MACE-MPA-0 (machine-learned potential) gives LaRu3As2 (space group P6/mmm) (-0.8% biaxial strain in the (0001) plane) a strain energy per atom of 1.855 meV per atom and an average in-plane stress (tensile positive) of -2.112 GPa. MEAM (force field) predicts that CoCu3 (space group R-3m) (ε_biax = -1.5% in the (11-20) plane) has a strain energy per atom of 4.445 meV per atom and an average in-plane stress (tensile positive) of -4.060 GPa. PET-OMat-S (machine-learned potential) gives a two-dimensional crystal of ordered BiSbTe1.5Se1.5 (under an in-plane biaxial strain of +0.8%) a strain energy per atom of 0.787 meV per atom and a mean in-plane 2D stress (positive = tensile) of 0.494 N/m. SevenNet-l3i5 (machine-learned potential) predicts that 1:2 ordered perovskite Ba3MgNb2O9 (under uniaxial strain of -3.6% in the [0001] direction) has a strain energy per atom of 12.61 meV per atom and a tension-positive uniaxial stress of -7.979 GPa.